We ran r2SCAN on HSE06 geometries on the Sc–Zr complex ($\mathrm{Sc_{Hf}}$–$\mathrm{Zr_{Hf}}$) in o-hafnium oxide (#29) (charge 0, spin 1/2, about C1 symmetry, nucleus: O with 3 Hf at 2.04 to 2.16 Å, 2.74 Å from the atom with the most spin) (remark: the electron may be partly the host's own; in a test radical the isotropic part was over 25% off the all-electron value) and found that its isotropic ¹⁷O hyperfine coupling a is -5.97 MHz and its axial ¹⁷O hyperfine coupling b (A∥ = a + 2b) is -5.36 MHz. When Ga on Hf's site next to Ta on Hf's site in HfZrO4 (Pc) (polar orthorhombic phase, Hf and Zr in alternate (001) planes, charge +1, spin 1/2, about C1 symmetry, nucleus: O with 1 Hf at 2.03 Å, 1 Ga at 2.04 Å and 1 Zr at 2.16 Å, 2.53 Å from the atom with the most spin) is calculated with PBEsol on HSE06 geometries (remark: a lower, rearranged state exists), the isotropic ¹⁷O hyperfine coupling a is -13.6 MHz, the axial ¹⁷O hyperfine coupling b (A∥ = a + 2b) is -26.2 MHz, the quadrupole coupling eQVzz/h of ¹⁷O is -2.17 MHz and the net spin on the atom (in its Voronoi cell) is 0.168 electrons. We ran PBEsol on HSE06 geometries on the N–Nb complex ($\mathrm{N_{O}}$–$\mathrm{Nb_{Zr}}$) in monoclinic zirconia (#14) (charge +1, spin 1/2, on the O site with 3 Zr at a mean 2.09 Å, about C1 symmetry, nucleus: O with 3 Zr at 2.06 to 2.15 Å, 2.82 Å from the atom with the most spin) (remark: this charge is never the stable one) and found that its isotropic ¹⁷O hyperfine coupling a is -4.04 MHz, its axial ¹⁷O hyperfine coupling b (A∥ = a + 2b) is -5.23 MHz, its quadrupole coupling eQVzz/h of ¹⁷O is 0.73 MHz and its net spin on the atom (in its Voronoi cell) is 0.033 electrons. When the N–Zr complex ($\mathrm{N_{O}}$–$\mathrm{Zr_{Al}}$) in alpha-alumina (#167) (charge -1, spin 1/2, about C1 symmetry, nucleus: O with 3 Al at 1.79 to 1.99 Å and 1 Zr at 2.09 Å, 2.09 Å from the atom with the most spin) is calculated with r2SCAN on HSE06 geometries (remark: in a test radical the isotropic part was over 25% off the all-electron value), the isotropic ¹⁷O hyperfine coupling a is -4.41 MHz and the axial ¹⁷O hyperfine coupling b (A∥ = a + 2b) is -5.33 MHz. When the Hf–Cu complex ($\mathrm{Hf_{Si}}$–$\mathrm{Cu_{i}}$) in quartz (silica) (#154) (charge 0, spin 1/2, about C1 symmetry, nucleus: O with 1 Si at 1.59 Å and 1 Hf at 1.98 Å, 2.64 Å from the atom with the most spin) is calculated with DD-PBE0 on HSE06 geometries (remark: this charge is never the stable one), the isotropic ¹⁷O hyperfine coupling a is -41.9 MHz, the axial ¹⁷O hyperfine coupling b (A∥ = a + 2b) is -13.3 MHz, the quadrupole coupling eQVzz/h of ¹⁷O is -2.91 MHz and the net spin on the atom (in its Voronoi cell) is 0.097 electrons. When the Al–vacancy complex ($\mathrm{Al_{Si}}$–$\mathrm{V_{O}}$) in hafnium silicate (#141) (charge 0, spin 1/2, about Cs symmetry, nucleus: O with 1 Al at 1.72 Å and 2 Hf at 2.04 to 2.20 Å, 1.72 Å from the atom with the most spin, mean of 2 alike) is calculated with PBEsol on HSE06 geometries, the isotropic ¹⁷O hyperfine coupling a is -13.0 MHz, the axial ¹⁷O hyperfine coupling b (A∥ = a + 2b) is -3.67 MHz, the quadrupole coupling eQVzz/h of ¹⁷O is 1.44 MHz and the net spin on the atom (in its Voronoi cell) is 0.023 electrons. We ran PBEsol on HSE06 geometries on Be on Ga's site next to In on Ga's site in β-Ga2O3 (C2/m) (charge 0, spin 1/2, on the Ga site with 4 O at a mean 1.84 Å and the Ga site with 6 O at a mean 2.00 Å, about C1 symmetry, nucleus: O with 3 Ga at 1.85 to 1.94 Å, 2.77 Å from the atom with the most spin) and found that its isotropic ¹⁷O hyperfine coupling a is -0.73 MHz, its axial ¹⁷O hyperfine coupling b (A∥ = a + 2b) is -3.86 MHz, its quadrupole coupling eQVzz/h of ¹⁷O is 6.72 MHz and its net spin on the atom (in its Voronoi cell) is 0.022 electrons. We ran HSE on a Rh dopant on a Zn site in wurtzite zinc oxide (#186) (charge 0, spin 3/2, about C3v symmetry, nucleus: O with 3 Zn at 1.96 Å and 1 Rh at 2.12 Å, 2.12 Å from the atom with the most spin, mean of 3 alike) and found that its isotropic ¹⁷O hyperfine coupling a is -20.3 MHz, its axial ¹⁷O hyperfine coupling b (A∥ = a + 2b) is -4.59 MHz, its quadrupole coupling eQVzz/h of ¹⁷O is -0.36 MHz, its field-gradient asymmetry η is 0.73, its net spin on the atom (in its Voronoi cell) is 0.144 electrons and its net s spin on the atom (in its PAW sphere) is 0.008 electrons. We ran DD-PBE0 on HSE06 geometries on the Ga–vacancy complex ($\mathrm{Ga_{Ti}}$–$\mathrm{V_{O}}$) in rutile titanium dioxide (charge +2, spin 1/2, about C1 symmetry, nucleus: O with 2 Ti at 1.91 to 2.00 Å and 1 Ga at 1.96 Å, 2.67 Å from the atom with the most spin) and found that its isotropic ¹⁷O hyperfine coupling a is -3.16 MHz, its axial ¹⁷O hyperfine coupling b (A∥ = a + 2b) is -5.25 MHz, its quadrupole coupling eQVzz/h of ¹⁷O is -3.15 MHz and its net spin on the atom (in its Voronoi cell) is 0.028 electrons. We ran DD-PBE0 on HSE06 geometries on the Al–Y complex ($\mathrm{Al_{Si}}$–$\mathrm{Y_{Zr}}$) in zirconium silicate (#141) (charge -1, spin 1/2, about Cs symmetry, nucleus: O with 1 Si at 1.63 Å and 2 Zr at 2.13 to 2.31 Å, 2.74 Å from the atom with the most spin, mean of 2 alike) and found that its isotropic ¹⁷O hyperfine coupling a is -6.60 MHz, its axial ¹⁷O hyperfine coupling b (A∥ = a + 2b) is -5.93 MHz, its quadrupole coupling eQVzz/h of ¹⁷O is 2.89 MHz and its net spin on the atom (in its Voronoi cell) is 0.031 electrons.